First-principles data

Calculations on Hf in place of one Si atom 2.7 Å below the Si-terminated IrSi(011) surface (axes b < a < c) with RPBE on rescaled rev-vdW-DF2 geometries (remark: the same calculation in rev-vdW-DF2 missed its lab check on pure metals; a whole plane shifted sideways, so it may depend on the slab's size; reference state: a whole plane shifted sideways, so it may depend on the slab's size) yield a solute segregation energy (zero at the corresponding site 4.5 Å deep, negative where this site is more stable) of -0.52 eV. Calculations on Mg on Pt's site at the coherent twin boundary on (111) in Pt in Fm-3m with r²SCAN (remark: not checked against measurements) yield an E_seg at the site nearest the fault plane, negative for binding of 0.025 eV and a minimum segregation energy among sites near the fault, negative if attractive of -0.044 eV.